Calculated properties

1. Ni₇Co₅ [P4/mmm]: DFT-r2SCAN atomic volume 10.6 A^3/atom
2. Sr₄Mg₄HgCo₃P₈O₃₂ [P1]: r2SCANh atomic volume 11.9 A^3/atom
3. HfEuN₂ [R3̄m]: DFT-r2SCAN atomic volume 13.6 A^3/atom
4. ZrHfGe₄ [Amm2]: DFT-PBEsol atomic volume 17.6 A^3/atom